Within optB88-vdW, rhenium on the hafnium site (Re_Hf) in Hf₂S (P6₃/mmc, hexagonal) (substituted fraction x = 1/16) (remark: doubtful: it includes the strain energy of another functional's geometry) is found to have a substitutional energy of 1.67 eV.

Na₆TeSeH₂ (Fm3̄m, cubic) was studied in DFT-r2SCAN, where its isotropic aggregate VP equals 4.406 km s⁻¹, its transverse wave speed cT in a polycrystalline solid equals 2.739 km s⁻¹ and its Debye temperature from elastic constants equals 333.0 K.

Ba5BiSbO2 (Cm) was studied in DFT-HSE06, where its ΔEf equals -1.78 eV atom⁻¹.

Within PBEsol+U, Lu substituting for Bi in rhombohedral BiFeO3 (R3c) (1 in 8) is found to have a net magnetic moment of the simulation cell (spin only) of 0.001 Bohr magnetons and a max. atomic spin moment ms of 4.150 Bohr magnetons.

Mercury on the silver site (Hg_Ag) in CsRb₂Ag₃Bi₂ (R3̄m, rhombohedral) (substituted fraction x = 1/12) was studied in optB86b-vdW (remark: doubtful: it includes the strain energy of another functional's geometry), where its substitutional energy equals 0.17 eV.

hexagonal Laves phase NbCr₂ was studied in DFT-r2SCAN, where its ΔEf equals 0.17 eV atom⁻¹. In the lab, NbCr2 (cubic, Fd-3m) shows a formation enthalpy of -20.9 kJ/mol (298 K).

Within DFT-HSE06, the (110) face of Hf₄VN₄ (I4/m, tetragonal) (4.9 Å thick film) is found to have a near-Fermi-level density of states (DOS, window half-width ≈ 0.2 eV) of 0.435 states/eV per atom.

Within DFT-r2SCAN, Al substituting for Sn (site 1 of 2) in Pb3Sn3S2Se4 (P-3m1) (1 in 12) is found to have an a-axis lattice constant of 4.262 angstrom, a c-axis lattice parameter of 20.80 angstrom, a mean dopant–neighbour distance over the 6 closest atoms of 2.645 angstrom and a volumetric strain based on volume per atom of -0.706 %.